Calculated properties

amorphous In-Ga oxide (In:Ga = 2:1), In atom (bonded to 6 O at 2.10 to 2.31 Å), defect-free, quenched sample 8 / r2SCAN (remark: such values missed their lab check, which had only other elements; a learned potential made the glass) / nuclear quadrupole interaction constant C_Q(¹¹⁵In) -155 MHz / asymmetry parameter of the nuclear quadrupole interaction 0.81
amorphous In-Zn-O with In:Zn = 5:1, In atom (with a share of the trapped electrons; neighbours O at 2.05, 2.06 and 2.19 Å; nearest metal In at 2.82 Å; 2.88 Å from the defect) at an O vacancy holding one H (charge -1; as H on metal; the missing O was bonded to 3 In; nearest metals In at 1.7 Å, In at 2.0 Å, In at 2.3 Å, In at 2.9 Å and Zn at 3.4 Å) / HSE06 on r2SCAN geometries (remark: such values missed their lab check, which had only other elements; a learned potential made the glass; the structure isn't a minimum in HSE06; it may ionize in a larger cell; metals trap two of the electrons, and in HSE06 such forms are almost never as stable as charge +1; the sign means little, as η is near 1) / nuclear quadrupole interaction constant C_Q(¹¹⁵In) 313 MHz / asymmetry parameter of the nuclear quadrupole interaction 0.95